DFT results

optB88-vdW//rev-vdW-DF2 predicts that the reaction Mo(NH2)I* → Mo(HI)(NH)* on Mo/N-terminated β-Mo2N(001) (remark: the same calculation in rev-vdW-DF2 missed its lab check; the program warned about an electronic state; a lower path, on which other bonds change too, may exist; the barrier may be too low, as DFT didn't follow the whole path) has an activation barrier from the adsorbed reactant of 3.30 eV.

PBE0-D3(BJ) on r²SCAN+rVV10 geometries gives the reaction B-O + H2O → B-OH + H-O of one molecule with one B-O bond in borosilicate glass with four B to 15 Si (modelled as Si30B8O72) (at one 1.36 Å bond picked for a low transition state, with the attacked B bonded to 3 O, and the leaving O to 1 B and 1 Si at an angle of 141° to the bond) (remark: not checked against measurements; the glass is a bond-switching model) an energy of the molecule beside the bond before it reacts (relative to the free gas and the empty glass) of -0.49 eV.

DFT-r2SCAN gives slip on (001) with slip vector [100] in nickel disilicide in Fm-3m (interplanar spacing at the slip plane 1.39 Å, 3% tensile strain normal to the slip plane, work against the constant normal stress included) a slip vector length of 5.386 Å.

rev-vdW-DF2 gives the band of the C-H stretch of CH3 bonded to O (mixed with the antisymmetric C-H stretch of CH3 bonded to O; one mode per cell) at the reacting site after the step N-H* + Hf(OMe)4 → N-Hf(OMe)3* + MeOH on (0001)-oriented β-Si3N4 with 6.0 NH2 and 6.0 NH surface species per nm² (cell area 1.5 nm²) (remark: the product may have lower forms) a mean length of the stretching bonds of 1.109 Å.